According to vdW-DF2, Zr<sub>4</sub>NiPd<sub>3</sub>Bi<sub>4</sub> (Fmm2) (remark: doubtful: it includes the strain energy of another functional's geometry) has a mixing energy relative to ZrNiBi and ZrPdBi in the Pmma structure of 11.78 meV atom⁻¹.